Relaxed structures from a DFT study of a Si vacancy near the interface of Si4O5N2 on Si(001)

They can include metastable forms and reference structures, such as a clean host or a free molecule. Learned potentials proposed many of the starting structures, and made any amorphous part.

A periodic cell (H6N22O54Si153, charge -1, net moment 3 μB), relaxed in r2SCAN:
235
Lattice="11.5491 0 0 0 11.5491 0 -0.5436 -0.5228 28.8671" pbc="T T T"
O 10.936 7.097 0.148
O 3.177 11.345 0.134
O 0.426 11.271 0.174
Si 10.344 11.301 0.418
Si 4.784 11.189 0.482
Si 9.3 3.691 0.574
Si 2.242 3.597 0.651
Si 5.287 3.508 0.844
Si 4.628 8.144 0.832
Si 9.496 7.313 0.995
Si 2.342 7.644 1.07
Si 1.815 11.356 1.056
O 4.955 9.721 1.263
O 5.639 7.003 1.44
Si 9.519 1.572 1.743
Si 9.619 9.46 1.865
Si 5.451 1.404 1.955
Si 1.831 5.552 2.03
Si 1.814 1.836 2.193
Si 5.589 5.51 2.217
Si 9.342 5.381 2.251
Si 1.797 9.466 2.404
Si 7.534 0.517 2.715
Si 7.637 9.66 3.083
Si 11.299 1.831 3.372
Si 11.4 5.54 3.413
Si 3.655 5.529 3.548
Si 11.313 9.455 3.499
Si 3.721 1.685 3.554
Si 7.471 5.381 3.64
Si 3.604 9.464 3.816
Si 7.515 7.6 4.653
Si 11.337 7.497 4.797
Si 11.325 11.455 4.767
Si 3.731 3.629 4.917
Si 11.353 3.685 4.852
Si 3.683 7.455 4.937
Si 7.521 0.952 4.982
Si 3.677 11.428 5.002
Si 7.502 3.43 5.082
Si 9.406 0.045 6.14
Si 9.386 7.594 6.13
Si 1.67 -0.111 6.204
Si 5.668 0.033 6.206
Si 1.744 3.665 6.214
Si 1.7 7.524 6.204
Si 5.673 7.598 6.171
Si 9.474 3.759 6.303
Si 5.583 3.741 6.366
Si 9.397 9.582 7.447
Si 1.699 9.496 7.514
Si 5.643 9.571 7.488
Si 1.718 1.775 7.606
Si 1.723 5.617 7.585
Si 5.611 5.722 7.61
Si 9.44 5.722 7.587
Si 5.554 1.82 7.697
Si 9.508 1.834 7.658
Si 3.658 9.545 8.829
Si 3.661 5.684 8.948
Si 7.528 9.539 8.894
Si 11.327 9.547 8.862
Si -0.148 1.8 9.017
Si 3.623 1.783 8.988
Si 7.531 1.796 8.963
Si 7.528 5.671 8.965
Si 11.359 5.67 8.966
Si 3.637 -0.157 10.302
Si -0.169 -0.147 10.336
Si 7.516 -0.128 10.329
Si -0.171 3.732 10.329
Si 3.655 3.724 10.292
Si 7.513 3.718 10.291
Si 7.522 7.631 10.276
Si -0.18 7.652 10.263
Si 3.642 7.659 10.252
Si 5.584 3.715 11.639
Si 9.429 3.669 11.632
Si 9.455 7.643 11.624
Si 5.57 7.696 11.606
Si 1.757 -0.161 11.716
Si 5.553 -0.137 11.667
Si 9.448 -0.132 11.691
Si 1.76 3.703 11.677
Si 1.734 7.624 11.659
Si 9.471 5.647 12.842
Si 5.525 5.73 12.85
Si 5.55 1.781 13.021
Si 1.742 5.642 12.973
Si 1.738 1.778 13.074
Si 9.433 1.782 13.066
Si 1.794 9.49 13.115
Si 5.603 9.548 13.119
Si 9.439 9.519 13.084
Si 7.505 5.798 14.045
Si -0.228 5.469 14.254
Si 3.684 5.706 14.316
Si 7.467 1.74 14.388
Si 3.666 1.831 14.448
Si -0.168 9.44 14.417
Si -0.194 1.724 14.451
Si 3.708 9.478 14.546
Si 7.544 9.643 14.521
Si 7.315 3.876 15.287
Si -0.14 7.385 15.54
Si 7.514 7.568 15.597
Si 3.602 3.83 15.749
Si -0.201 -0.22 15.826
Si 3.727 -0.082 15.83
Si -0.274 3.631 15.837
Si 3.725 7.493 15.891
Si 7.607 -0.001 16.066
Si 9.054 3.868 16.747
Si 5.614 4.455 16.809
Si 9.472 7.099 16.776
Si 1.672 6.888 16.933
Si 1.736 0.182 17.036
Si 5.768 6.807 16.953
H 1.717 1.679 17.064
Si 1.694 4.379 17.072
Si 5.569 -0.036 17.323
N 9.275 5.44 17.402
Si 9.662 -0.036 17.49
O 8.294 2.774 17.792
O 1.349 7.848 18.237
O 5.356 10.111 18.221
N 5.639 1.344 18.449
O 6.029 3.954 18.358
N 9.761 7.636 18.422
O 6.27 6.976 18.513
O 9.449 10.237 18.476
O 10.223 1.118 18.551
Si 6.893 2.6 18.62
O 1.982 3.702 18.554
Si 9.696 6.004 18.937
Si 1.835 -0.062 19.368
O 11.132 5.436 19.438
Si 9.369 8.932 19.43
N 3.551 -0.112 19.628
O 3.402 8.659 19.565
Si 4.417 9.931 19.559
Si 1.793 8.368 19.693
Si 4.53 1.313 19.812
Si 7.129 7.041 19.887
Si 10.859 1.314 20.049
N 1.036 1.478 19.96
Si 1.916 3.027 20.032
N 7.786 8.647 20.027
O 7.398 2.301 20.121
N 8.475 5.896 20.107
N 1.173 9.983 20.061
N 3.471 2.512 20.589
O 1.345 7.09 20.68
O 7.541 -0.324 20.827
Si 0.435 5.686 20.805
O 10.356 9.017 20.77
O 5.394 9.687 20.823
O 10.595 -0.015 20.923
O 10.144 2.492 20.911
H 6.137 6.8 20.934
O 1.315 4.283 20.97
Si 6.998 9.72 21.086
Si 7.037 1.167 21.25
Si -0.115 10.182 21.188
N 5.357 1.15 21.367
Si 9.003 5.613 21.712
N 10.733 5.832 22.005
H 2.891 0.495 22.094
Si 3.861 1.593 22.094
O 8.603 4.13 22.218
Si 9.246 2.653 22.278
O 7.994 1.628 22.468
O 8.101 6.674 22.531
O 7.29 9.237 22.617
O 0.528 10.345 22.674
O 5.638 7.345 23.324
Si 7.219 7.769 23.309
O 10.17 2.432 23.577
O 3.903 2.028 23.666
H 1.19 4.598 23.698
Si 10.95 6.094 23.698
O 10.81 7.672 24.067
Si 0.984 10.847 24.176
H 7.037 4.368 24.285
N 0.846 5.367 24.257
O 3.207 7.995 24.282
O 2.486 -0.099 24.38
O 9.632 5.471 24.428
O 0.021 0.506 24.634
Si 4.694 7.428 24.638
Si 3.563 0.998 24.931
Si 10.445 1.613 24.946
N 7.833 7.687 24.904
N 7.103 4.9 25.141
N 0.86 9.424 25.111
O 4.604 5.956 25.347
Si 8.379 6.025 25.3
Si 10.889 8.687 25.339
O 4.912 0.219 25.369
O 9.766 9.845 25.374
O 9.143 0.848 25.53
Si 2.174 8.415 25.49
N 5.368 8.54 25.751
Si 1.333 5.459 25.913
O 10.935 2.686 26.034
Si 7.039 8.751 26.021
N 7.24 10.475 26.009
O 1.756 6.998 26.148
O 3.038 1.875 26.187
Si 5.734 5.078 26.152
Si 8.87 10.941 26.19
O 2.487 4.401 26.31
Si 5.885 -0.166 26.632
O 2.947 9.269 26.601
N 5.109 3.594 26.735
O 10.848 7.85 26.72
N 8.857 6.079 26.923
Si 3.413 3.256 27.003
N -0.005 5.171 26.959
Si 4.441 8.973 27.109
O 6.387 1.202 27.343
Si -0.374 3.542 27.377
Si 10.453 6.419 27.404
O 6.285 5.889 27.461
O 7.402 8.276 27.536
N 5.037 10.431 27.807
O 9.236 10.929 27.762
Si 6.102 2.713 27.904
Si 7.616 6.698 27.957
O 0.842 2.821 28.144
O 4.376 7.703 28.102
O 7.547 3.304 28.33
O 10.004 3.507 28.461
H 1.31 7.304 28.554
N 3.257 3.127 28.745

A periodic cell (H6N22O54Si153), relaxed in r2SCAN:
235
Lattice="11.5491 0 0 0 11.5491 0 -0.5436 -0.5228 28.8671" pbc="T T T"
O 10.942 7.046 0.133
O 3.154 11.361 0.112
O 0.402 11.265 0.165
Si 10.32 11.275 0.39
Si 4.757 11.168 0.455
Si 2.249 3.582 0.642
Si 9.29 3.65 0.572
Si 5.31 3.473 0.841
Si 4.602 8.117 0.801
Si 9.5 7.265 0.963
Si 2.32 7.626 1.048
Si 1.794 11.364 1.033
O 4.897 9.699 1.245
O 5.609 6.982 1.429
Si 9.494 1.511 1.755
Si 9.596 9.412 1.811
Si 5.45 1.349 1.951
Si 1.824 5.54 2.018
Si 1.799 1.833 2.188
Si 9.351 5.357 2.241
Si 5.576 5.496 2.208
Si 1.779 9.467 2.366
Si 7.523 0.448 2.789
Si 7.54 9.547 2.911
Si 11.286 1.829 3.374
Si 11.402 5.539 3.409
Si 3.717 1.69 3.542
Si 3.645 5.532 3.542
Si 11.279 9.473 3.5
Si 7.474 5.425 3.612
Si 3.555 9.498 3.804
Si 7.55 7.665 4.687
Si 11.319 -0.079 4.776
Si 11.348 7.507 4.784
Si 3.731 3.637 4.913
Si 11.356 3.689 4.853
Si 3.704 7.481 4.905
Si 7.521 1.001 5.013
Si 3.677 11.455 5.01
Si 7.51 3.51 5.14
Si 1.666 -0.096 6.214
Si 5.663 0.075 6.226
Si 9.416 0.093 6.169
Si 1.749 3.678 6.215
Si 1.709 7.558 6.194
Si 5.678 7.644 6.172
Si 9.426 7.628 6.154
Si 9.5 3.792 6.332
Si 5.566 3.773 6.386
Si 1.705 9.516 7.523
Si 5.651 9.606 7.504
Si 9.407 9.618 7.466
Si 1.723 1.795 7.616
Si 1.737 5.641 7.574
Si 5.62 5.761 7.615
Si 9.456 5.755 7.612
Si 5.551 1.856 7.722
Si 9.516 1.871 7.691
Si 3.663 9.57 8.839
Si 7.536 9.561 8.908
Si 11.337 9.574 8.878
Si -0.135 1.825 9.038
Si 3.621 1.807 9.005
Si 7.533 1.821 8.983
Si -0.169 5.699 8.975
Si 3.669 5.714 8.95
Si 7.535 5.698 8.975
Si 3.643 -0.135 10.314
Si 7.522 -0.106 10.343
Si 7.518 3.745 10.304
Si -0.157 3.76 10.341
Si 3.663 3.753 10.299
Si -0.171 7.676 10.275
Si 3.649 7.683 10.261
Si 7.528 7.653 10.289
Si -0.16 -0.124 10.352
Si 5.589 3.737 11.649
Si 9.437 3.691 11.639
Si 5.576 7.716 11.616
Si 9.463 7.662 11.634
Si 1.765 -0.14 11.73
Si 5.558 -0.12 11.678
Si 9.456 -0.113 11.703
Si 1.772 3.729 11.689
Si 1.743 7.647 11.67
Si 5.529 5.75 12.859
Si 9.478 5.666 12.851
Si 5.556 1.8 13.028
Si 1.749 5.665 12.984
Si 1.747 1.8 13.082
Si 9.441 1.802 13.073
Si 1.802 9.51 13.126
Si 9.446 9.536 13.093
Si 5.609 9.566 13.129
Si 7.511 5.813 14.052
Si -0.221 5.483 14.262
Si 3.69 5.724 14.326
Si 7.474 1.754 14.392
Si -0.161 9.455 14.423
Si -0.186 1.74 14.457
Si 3.673 1.846 14.456
Si 7.55 9.658 14.528
Si 3.715 9.494 14.556
Si 7.319 3.889 15.291
Si -0.134 7.399 15.545
Si 7.518 7.582 15.602
Si -0.195 -0.206 15.83
Si 3.732 -0.067 15.837
Si -0.268 3.645 15.843
Si 3.608 3.845 15.754
Si 3.729 7.508 15.901
Si 7.613 0.013 16.07
Si 9.059 3.876 16.75
Si 5.621 4.465 16.816
Si 9.476 7.11 16.778
Si 1.675 6.898 16.94
Si 1.741 0.192 17.041
Si 5.773 6.817 16.957
H 1.721 1.69 17.067
Si 1.7 4.39 17.079
Si 5.575 -0.027 17.328
N 9.282 5.45 17.398
Si 9.667 -0.028 17.494
O 8.299 2.782 17.793
O 1.347 7.857 18.24
O 5.363 10.117 18.219
O 6.037 3.962 18.362
N 9.766 7.643 18.421
N 5.646 1.353 18.451
O 6.276 6.984 18.514
O 9.448 10.242 18.474
O 10.229 1.124 18.553
Si 6.9 2.607 18.625
O 1.99 3.705 18.554
Si 9.705 6.01 18.935
Si 1.842 -0.058 19.373
O 11.142 5.442 19.431
Si 9.371 8.938 19.431
N 3.558 -0.108 19.626
O 3.407 8.663 19.558
Si 4.422 9.934 19.557
Si 1.798 8.373 19.696
Si 4.537 1.317 19.815
Si 7.136 7.042 19.888
N 1.043 1.482 19.961
Si 1.923 3.03 20.034
N 7.79 8.647 20.03
Si 10.867 1.317 20.051
O 7.406 2.298 20.124
N 8.482 5.895 20.101
N 1.18 9.988 20.065
N 3.476 2.514 20.593
O 1.35 7.094 20.681
O 7.546 -0.327 20.835
Si 0.443 5.689 20.8
O 10.36 9.019 20.767
O 5.397 9.687 20.823
O 10.602 -0.012 20.925
O 10.153 2.495 20.913
H 6.144 6.795 20.933
O 1.324 4.287 20.969
Si 7 9.718 21.089
Si -0.112 10.182 21.188
Si 7.043 1.165 21.254
N 5.362 1.152 21.37
Si 9.009 5.605 21.704
N 10.739 5.823 21.999
H 2.897 0.489 22.094
Si 3.864 1.591 22.096
O 8.606 4.125 22.216
Si 9.252 2.65 22.277
O 8.001 1.625 22.471
O 8.108 6.662 22.528
O 7.284 9.225 22.621
O 0.524 10.332 22.678
O 5.636 7.32 23.315
Si 7.215 7.752 23.3
O 10.177 2.424 23.578
O 3.898 2.019 23.672
H 1.224 4.599 23.676
Si 10.955 6.069 23.692
O 10.811 7.646 24.07
Si 0.979 10.829 24.178
H 7.029 4.348 24.268
N 0.847 5.337 24.256
O 3.199 7.965 24.281
O 2.481 -0.116 24.383
O 9.637 5.446 24.423
O 0.014 0.484 24.644
Si 4.689 7.4 24.625
Si 3.557 0.982 24.927
Si 10.434 1.592 24.938
N 7.828 7.661 24.897
N 7.102 4.872 25.13
N 0.855 9.403 25.112
O 4.602 5.929 25.34
Si 8.377 5.998 25.282
Si 10.886 8.664 25.335
O 4.906 0.202 25.365
O 9.759 9.819 25.373
O 9.123 0.825 25.502
Si 2.165 8.387 25.485
N 5.364 8.515 25.738
Si 1.333 5.43 25.91
Si 7.034 8.724 26.01
N 7.231 10.447 26
O 10.908 2.645 26.053
Si 5.733 5.052 26.138
O 3.037 1.851 26.194
O 1.746 6.971 26.151
Si 8.857 10.921 26.166
O 2.493 4.384 26.327
Si 5.879 -0.191 26.62
O 2.939 9.24 26.6
N 5.111 3.567 26.733
O 10.839 7.827 26.721
N 8.853 6.046 26.909
Si 3.416 3.23 27.004
N -0.011 5.136 26.954
Si 4.437 8.946 27.091
O 6.386 1.17 27.345
Si -0.376 3.509 27.381
Si 10.45 6.388 27.384
O 6.282 5.857 27.456
O 7.395 8.249 27.529
O 9.216 10.93 27.745
N 5.027 10.404 27.798
Si 6.111 2.687 27.886
Si 7.613 6.669 27.935
O 0.866 2.807 28.131
O 4.377 7.672 28.083
O 7.56 3.276 28.313
O 10.031 3.44 28.505
H 1.272 7.306 28.541
N 3.273 3.096 28.757

A periodic cell (H6N22O54Si153, charge -2, net moment 2 μB), relaxed in r2SCAN:
235
Lattice="11.5491 0 0 0 11.5491 0 -0.5436 -0.5228 28.8671" pbc="T T T"
O 3.176 11.342 0.122
O 10.936 7.096 0.15
O 0.435 11.231 0.213
Si 4.789 11.193 0.445
Si 10.351 11.272 0.441
Si 9.301 3.681 0.586
Si 2.243 3.601 0.67
Si 4.637 8.133 0.78
Si 5.286 3.487 0.863
Si 9.5 7.315 1.006
Si 2.351 7.68 1.089
O 5.026 9.707 1.128
Si 1.834 11.329 1.083
O 5.643 6.974 1.372
Si 9.518 1.557 1.752
Si 9.622 9.449 1.9
Si 5.439 1.376 1.966
Si 1.845 5.572 2.034
Si 1.82 1.827 2.199
Si 5.583 5.515 2.21
Si 9.345 5.38 2.257
Si 1.928 9.486 2.496
Si 7.525 0.494 2.728
Si 7.601 9.629 3.089
Si 11.302 1.828 3.376
Si 11.408 5.55 3.416
Si 11.374 9.46 3.494
Si 3.713 1.661 3.583
Si 7.465 5.399 3.639
Si 3.659 5.565 3.567
Si 3.907 9.475 3.731
Si 7.506 7.618 4.665
Si 11.339 7.506 4.805
Si 11.319 11.453 4.776
Si 3.726 3.637 4.909
Si 11.352 3.688 4.85
Si 3.652 7.519 4.934
Si 7.499 0.951 4.991
Si 3.645 11.375 5.004
Si 7.491 3.437 5.075
Si 9.393 0.045 6.138
Si 9.384 7.595 6.131
Si 1.66 -0.096 6.214
Si 5.633 0.045 6.206
Si 1.742 3.672 6.216
Si 1.696 7.518 6.216
Si 5.646 7.601 6.168
Si 9.466 3.763 6.297
Si 5.573 3.749 6.366
Si 9.391 9.584 7.45
Si 1.687 9.501 7.513
Si 5.633 9.577 7.481
Si 1.703 1.783 7.613
Si 1.709 5.618 7.594
Si 5.604 5.73 7.609
Si 9.437 5.724 7.589
Si 5.546 1.828 7.699
Si 9.499 1.837 7.655
Si 3.65 9.549 8.825
Si 3.653 5.685 8.949
Si 7.516 9.543 8.891
Si 11.32 9.55 8.865
Si -0.16 1.812 9.024
Si 3.612 1.791 8.988
Si 7.523 1.802 8.963
Si 7.521 5.673 8.964
Si 11.349 5.664 8.979
Si 3.633 7.664 10.25
Si 3.63 -0.153 10.298
Si -0.179 -0.142 10.336
Si 7.509 -0.124 10.327
Si -0.188 3.735 10.345
Si 3.644 3.728 10.295
Si 7.507 3.722 10.294
Si 7.515 7.635 10.274
Si -0.189 7.653 10.264
Si 5.576 3.718 11.64
Si 9.415 3.671 11.644
Si 9.447 7.645 11.625
Si 5.563 7.697 11.603
Si 1.75 -0.157 11.715
Si 5.545 -0.134 11.665
Si 9.44 -0.129 11.692
Si 1.751 3.704 11.681
Si 1.727 7.626 11.658
Si 5.519 5.733 12.849
Si 9.461 5.651 12.846
Si 5.543 1.783 13.022
Si 1.735 5.645 12.974
Si 1.731 1.78 13.076
Si 9.422 1.781 13.072
Si 1.786 9.493 13.114
Si 9.431 9.521 13.084
Si 5.596 9.551 13.116
Si 7.496 5.801 14.049
Si -0.235 5.471 14.255
Si 3.678 5.707 14.316
Si 7.457 1.74 14.393
Si 3.659 1.832 14.449
Si -0.175 9.442 14.416
Si -0.202 1.725 14.453
Si 3.702 9.479 14.544
Si 7.537 9.643 14.521
Si 7.307 3.877 15.29
Si -0.146 7.387 15.54
Si 7.506 7.57 15.602
Si 3.596 3.831 15.749
Si -0.209 -0.22 15.828
Si 3.723 -0.083 15.83
Si -0.28 3.633 15.835
Si 3.719 7.494 15.892
Si 7.601 -0.002 16.067
Si 9.049 3.869 16.746
Si 5.607 4.454 16.812
Si 9.466 7.101 16.776
Si 1.667 6.886 16.93
Si 1.73 0.181 17.034
Si 5.762 6.806 16.956
H 1.712 1.679 17.07
Si 1.687 4.38 17.067
Si 5.565 -0.04 17.322
N 9.271 5.441 17.404
Si 9.656 -0.037 17.491
O 8.29 2.777 17.797
O 1.345 7.844 18.239
O 5.353 10.109 18.225
N 5.636 1.342 18.45
O 6.022 3.952 18.364
N 9.759 7.635 18.425
O 6.266 6.973 18.518
O 9.446 10.237 18.483
O 10.215 1.117 18.555
Si 6.888 2.6 18.62
O 1.972 3.701 18.552
Si 9.694 6.003 18.937
Si 1.83 -0.065 19.364
O 11.13 5.435 19.44
Si 9.367 8.931 19.433
N 3.546 -0.115 19.63
O 3.398 8.657 19.568
Si 4.413 9.929 19.56
Si 1.789 8.366 19.693
Si 4.526 1.31 19.809
Si 7.129 7.037 19.889
N 1.03 1.476 19.961
Si 1.91 3.025 20.027
N 7.783 8.644 20.03
Si 10.854 1.312 20.051
O 7.394 2.297 20.122
N 8.476 5.892 20.108
N 1.169 9.98 20.059
N 3.466 2.511 20.583
O 1.342 7.088 20.682
O 7.534 -0.327 20.831
Si 0.433 5.683 20.807
O 10.354 9.015 20.774
O 5.39 9.684 20.825
O 10.589 -0.018 20.923
O 10.142 2.488 20.92
H 6.138 6.793 20.936
O 1.314 4.28 20.969
Si 6.994 9.716 21.089
Si -0.117 10.181 21.189
Si 7.031 1.166 21.251
N 5.35 1.152 21.367
Si 9.005 5.61 21.713
N 10.734 5.825 22.008
H 2.887 0.495 22.089
Si 3.852 1.597 22.09
O 8.6 4.127 22.22
Si 9.242 2.65 22.286
O 7.987 1.627 22.47
O 8.107 6.677 22.525
O 7.285 9.233 22.619
O 0.534 10.352 22.669
O 5.643 7.328 23.314
Si 7.22 7.763 23.31
O 10.161 2.426 23.587
O 3.883 2.046 23.657
H 1.182 4.582 23.71
Si 10.95 6.087 23.703
O 10.812 7.666 24.065
Si 0.99 10.848 24.176
H 7.04 4.364 24.291
N 0.845 5.36 24.262
O 3.209 7.978 24.268
O 2.492 -0.094 24.378
O 9.629 5.467 24.426
O 0.027 0.508 24.631
Si 4.699 7.419 24.631
Si 3.568 1.008 24.925
N 7.836 7.683 24.901
Si 10.452 1.614 24.959
N 7.107 4.895 25.148
N 0.863 9.418 25.095
O 4.936 0.245 25.326
O 4.611 5.951 25.344
Si 8.38 6.022 25.307
Si 10.893 8.684 25.337
O 9.774 9.845 25.367
Si 2.177 8.409 25.476
O 9.16 0.846 25.555
N 5.373 8.549 25.723
Si 1.335 5.456 25.922
O 10.954 2.691 26.034
Si 7.04 8.754 26.014
N 7.253 10.477 25.997
O 1.757 6.997 26.141
O 3.048 1.875 26.188
Si 5.736 5.075 26.16
Si 8.883 10.932 26.205
O 2.489 4.396 26.314
Si 5.893 -0.154 26.602
O 2.951 9.284 26.565
N 5.108 3.596 26.748
O 10.852 7.849 26.717
N 8.861 6.085 26.926
Si 3.414 3.255 27.019
N -0.004 5.173 26.964
Si 4.441 8.976 27.085
O 6.397 1.21 27.319
Si -0.37 3.543 27.388
Si 10.457 6.422 27.411
O 6.295 5.891 27.459
O 7.396 8.278 27.529
N 5.029 10.45 27.756
O 9.257 10.897 27.771
Si 6.1 2.707 27.917
Si 7.62 6.704 27.965
O 4.35 7.672 28.032
O 0.846 2.827 28.155
O 7.543 3.302 28.344
O 9.995 3.498 28.454
H 1.276 7.345 28.587
N 3.258 3.12 28.755

A periodic cell (H6N22O54Si153, charge -1, net moment 1 μB), relaxed in r2SCAN:
235
Lattice="11.5491 0 0 0 11.5491 0 -0.5436 -0.5228 28.8671" pbc="T T T"
O 10.935 7.095 0.147
O 3.171 11.342 0.13
O 0.417 11.257 0.186
Si 10.334 11.293 0.422
Si 4.779 11.185 0.474
Si 9.3 3.684 0.574
Si 2.243 3.595 0.65
Si 5.288 3.501 0.845
Si 4.629 8.138 0.817
Si 9.493 7.303 0.994
Si 2.343 7.644 1.068
Si 1.812 11.352 1.057
O 4.962 9.714 1.241
O 5.638 6.997 1.43
Si 9.516 1.567 1.747
Si 9.598 9.447 1.866
Si 5.447 1.395 1.954
Si 1.833 5.552 2.028
Si 1.812 1.834 2.192
Si 5.589 5.508 2.215
Si 9.343 5.374 2.251
Si 1.812 9.467 2.409
Si 7.528 0.517 2.725
Si 7.635 9.656 3.123
Si 11.297 1.831 3.372
Si 11.402 5.541 3.412
Si 3.655 5.536 3.549
Si 11.311 9.457 3.499
Si 3.719 1.686 3.556
Si 7.471 5.381 3.639
Si 3.64 9.478 3.8
Si 7.525 7.6 4.661
Si 11.34 7.497 4.797
Si 11.323 11.457 4.769
Si 3.73 3.633 4.915
Si 11.353 3.686 4.852
Si 3.686 7.47 4.931
Si 7.518 0.958 4.988
Si 3.673 11.433 5.008
Si 7.502 3.435 5.086
Si 9.405 0.048 6.143
Si 9.395 7.593 6.136
Si 1.667 -0.106 6.207
Si 5.665 0.039 6.209
Si 1.744 3.668 6.214
Si 1.703 7.53 6.204
Si 5.675 7.603 6.171
Si 9.475 3.762 6.306
Si 5.581 3.744 6.367
Si 9.398 9.585 7.449
Si 1.698 9.501 7.517
Si 5.643 9.575 7.49
Si 1.716 1.779 7.608
Si 1.725 5.621 7.583
Si 5.614 5.726 7.609
Si 9.444 5.723 7.593
Si 5.553 1.824 7.7
Si 9.508 1.837 7.66
Si 3.658 9.549 8.831
Si 3.664 5.687 8.946
Si 7.528 9.541 8.896
Si 11.327 9.55 8.865
Si -0.148 1.804 9.02
Si 3.621 1.787 8.99
Si 7.53 1.799 8.965
Si 7.529 5.674 8.967
Si 11.363 5.671 8.969
Si 3.637 -0.154 10.303
Si -0.169 -0.144 10.338
Si 7.516 -0.125 10.33
Si -0.169 3.735 10.333
Si 3.656 3.728 10.293
Si 7.514 3.721 10.293
Si 7.522 7.633 10.278
Si -0.179 7.654 10.264
Si 3.642 7.662 10.252
Si 5.584 3.718 11.64
Si 9.429 3.671 11.634
Si 9.456 7.645 11.626
Si 5.57 7.698 11.607
Si 1.757 -0.158 11.718
Si 5.553 -0.135 11.668
Si 9.448 -0.13 11.693
Si 1.762 3.706 11.68
Si 1.735 7.626 11.661
Si 9.471 5.649 12.843
Si 5.525 5.732 12.851
Si 5.55 1.783 13.022
Si 1.742 5.645 12.975
Si 1.739 1.781 13.075
Si 9.433 1.784 13.067
Si 1.794 9.493 13.116
Si 9.44 9.521 13.085
Si 5.603 9.55 13.119
Si 7.505 5.8 14.046
Si -0.228 5.471 14.255
Si 3.685 5.708 14.318
Si 7.467 1.741 14.388
Si 3.666 1.832 14.449
Si -0.167 9.442 14.417
Si -0.194 1.726 14.452
Si 3.709 9.48 14.547
Si 7.544 9.644 14.521
Si 7.315 3.877 15.288
Si -0.14 7.387 15.54
Si 7.514 7.569 15.598
Si 3.602 3.832 15.749
Si -0.201 -0.218 15.826
Si 3.727 -0.081 15.831
Si -0.274 3.633 15.837
Si 3.725 7.495 15.893
Si 7.607 0 16.067
Si 9.054 3.868 16.747
Si 5.614 4.455 16.81
Si 9.472 7.101 16.776
Si 1.672 6.889 16.933
Si 1.736 0.182 17.036
Si 5.768 6.808 16.953
H 1.718 1.68 17.065
Si 1.694 4.38 17.071
Si 5.569 -0.036 17.323
N 9.275 5.441 17.401
Si 9.662 -0.035 17.49
O 8.294 2.775 17.792
O 1.348 7.849 18.237
O 5.356 10.111 18.221
N 5.64 1.345 18.449
O 6.03 3.955 18.359
N 9.762 7.637 18.422
O 6.271 6.976 18.513
O 9.449 10.237 18.476
O 10.223 1.119 18.551
Si 6.893 2.601 18.62
O 1.981 3.702 18.553
Si 9.697 6.004 18.936
Si 1.835 -0.062 19.368
O 11.133 5.437 19.437
Si 9.369 8.933 19.43
N 3.551 -0.112 19.628
O 3.402 8.66 19.564
Si 4.417 9.931 19.559
Si 1.793 8.369 19.693
Si 4.531 1.313 19.811
Si 7.13 7.041 19.887
Si 10.858 1.315 20.049
N 1.035 1.478 19.96
Si 1.915 3.027 20.031
N 7.786 8.647 20.028
O 7.398 2.3 20.121
N 8.476 5.895 20.106
N 1.173 9.983 20.062
N 3.471 2.512 20.588
O 1.345 7.09 20.68
O 7.54 -0.325 20.827
Si 0.435 5.686 20.804
O 10.356 9.017 20.77
O 5.394 9.687 20.823
O 10.594 -0.015 20.922
O 10.145 2.492 20.912
H 6.138 6.798 20.933
O 1.316 4.283 20.969
Si 6.998 9.72 21.086
Si 7.037 1.167 21.25
Si -0.116 10.182 21.188
N 5.356 1.151 21.366
Si 9.004 5.612 21.711
N 10.734 5.831 22.004
H 2.891 0.495 22.093
Si 3.86 1.594 22.093
O 8.603 4.129 22.218
Si 9.246 2.652 22.279
O 7.993 1.628 22.468
O 8.103 6.674 22.529
O 7.289 9.235 22.617
O 0.526 10.346 22.674
O 5.639 7.34 23.321
Si 7.219 7.767 23.308
O 10.169 2.428 23.578
O 3.9 2.029 23.665
H 1.196 4.599 23.696
Si 10.95 6.091 23.698
O 10.809 7.669 24.068
Si 0.984 10.846 24.177
H 7.038 4.366 24.282
N 0.845 5.364 24.257
O 3.206 7.989 24.279
O 2.486 -0.1 24.379
O 9.632 5.468 24.426
O 0.021 0.504 24.637
Si 4.694 7.423 24.635
Si 3.563 0.998 24.929
Si 10.443 1.611 24.948
N 7.833 7.684 24.902
N 7.104 4.896 25.14
N 0.86 9.421 25.108
O 4.605 5.952 25.344
Si 8.379 6.021 25.299
Si 10.89 8.685 25.339
O 4.914 0.221 25.363
O 9.766 9.843 25.375
O 9.143 0.845 25.532
Si 2.173 8.412 25.486
N 5.368 8.539 25.744
Si 1.333 5.457 25.914
O 10.932 2.684 26.036
Si 7.038 8.748 26.018
N 7.24 10.472 26.006
Si 5.734 5.073 26.149
O 1.755 6.996 26.147
O 3.038 1.873 26.186
Si 8.869 10.937 26.191
O 2.488 4.399 26.311
Si 5.884 -0.168 26.626
O 2.947 9.268 26.595
N 5.109 3.59 26.735
O 10.847 7.849 26.721
N 8.857 6.076 26.922
Si 3.413 3.254 27.003
N -0.005 5.17 26.96
Si 4.441 8.971 27.102
O 6.387 1.199 27.34
Si -0.375 3.541 27.378
Si 10.453 6.418 27.404
O 6.286 5.885 27.459
O 7.399 8.272 27.534
N 5.033 10.43 27.799
O 9.233 10.924 27.764
Si 6.102 2.709 27.903
Si 7.615 6.694 27.955
O 0.843 2.82 28.143
O 4.373 7.693 28.086
O 7.548 3.299 28.329
O 10.005 3.504 28.464
H 1.3 7.308 28.556
N 3.258 3.124 28.745
